Computed values

r2SCAN+rVV10 predicts that CmOBr (P4/nmm, #129) has a mean Bader volume per curium atom of 18.1 Å³, an average QTAIM atomic volume of O of 11.8 Å³ and an average QTAIM atomic volume of Br of 31.3 Å³.